| formula | space group | case | functional | remark | ΔEf [eV atom⁻¹] | experiment |
|---|---|---|---|---|---|---|
| GaTe | - | sheet | LDA | - | -0.26 | - |
| ordered ZnSe0.2Te0.8 | R3m, rhombohedral | - | PET-OMAD-S (machine-learned potential) | - | -0.44 | - |
| D019 V3Sn | P63/mmc | - | PET-OMat-S (machine-learned potential) | - | -0.04 | V3Sn (cubic, Pm-3n): formation enthalpy -66.9 kJ/mol (298 K) |
| Mn2Mo | P6_3/mmc, hexagonal | - | LAK | doubtful: it includes the strain energy of another functional's geometry | 0.63 | - |
| ordered SnS0.25Se1.75 | Pm, monoclinic | - | LDA | doubtful: it includes the strain energy of another functional's geometry | -0.21 | - |
| LaYAl2O6 | Imm2, orthorhombic | - | r2SCAN+rVV10 | doubtful: it includes the strain energy of another functional's geometry | -3.74 | - |
| LaTi2S4I | P4/mmm, tetragonal | - | PBEsol | - | -1.45 | - |
| CoNi3Ge2Si2 | Pm | - | PBE | - | -0.35 | - |
| BaPtAs | P213 | - | rVV10 | doubtful: it includes the strain energy of another functional's geometry | -0.98 | - |
| SrPbSn2O6 | Pmm2, orthorhombic | - | PBE+D3(BJ) | - | -1.78 | - |
| Ga2AlN3 | Cc, monoclinic | - | MACE-MPA-0 (machine-learned potential) | - | -0.84 | - |
| Rb2WCl6 | Fm-3m | - | PET-OMat-S (machine-learned potential) | - | -1.57 | formation enthalpy -1429 kJ/mol (single crystal, 298 K) |
| Ba3SnS4 | Pm-3m, cubic | - | optB88-vdW | - | -1.92 | - |
| PrNi6Ge6 | P6/mmm, hexagonal | - | PBE | - | -0.34 | - |
| PbRu2SnO6 | P4/mmm, tetragonal | - | r2SCAN | doubtful | -1.01 | - |
| Ti2IrNiSi2 | P2_1/m, monoclinic | - | r2SCAN | - | -0.95 | - |
| WAlN2 | Pmm2, orthorhombic | - | PET-OMat-S (machine-learned potential) | - | -0.38 | - |
| MgZn4S4Se | R3m, rhombohedral | - | MACE-MPA-0 (machine-learned potential) | - | -0.90 | - |
| Hf4WC5 | R-3m, rhombohedral | - | PBE | doubtful: it includes the strain energy of another functional's geometry | -0.78 | - |
| In4TeSeS2 | P3m1, trigonal | - | MACE-MPA-0+D3(BJ) (machine-learned potential) | - | -0.47 | - |
| AgSe3 | P4/mmm, tetragonal | - | PBE+D3(BJ) | - | 0.12 | - |
| LiNbS3 | R3c, rhombohedral | - | PBE | - | -0.94 | - |
| ordered CGe0.6Si0.4 | Cm, monoclinic | - | PET-MAD-S 1.6 (machine-learned potential) | - | 0.28 | - |
| CrMn3O8 | C2/m | - | r2SCAN | doubtful: it includes the strain energy of another functional's geometry | -2.06 | - |
| BaGeF4 | P4/nmm, tetragonal | - | LDA | doubtful: it includes the strain energy of another functional's geometry | -3.19 | - |
| MoTiCN | P4/mmm, tetragonal | - | PBEsol | doubtful: it includes the strain energy of another functional's geometry | -0.78 | - |
| Li2TaNbO6 | R-3, rhombohedral | - | PBEsol | - | -2.65 | - |
| SrPbAsBr | Pmm2, orthorhombic | - | PBE+D3(BJ) | - | -0.82 | - |
| HfTi2N3 | P2/m, monoclinic | - | PBE | - | -1.72 | - |
| Ga2SbI | P3m1 | - | rev-vdW-DF2 | doubtful: it includes the strain energy of another functional's geometry | -0.18 | - |
| KBiTiO4 | P4/nmm, tetragonal | - | SCAN | doubtful: it includes the strain energy of another functional's geometry | -2.31 | - |
| Ni2Bi3 | P-3m1, trigonal | - | PET-OMat-S (machine-learned potential) | - | 0.15 | - |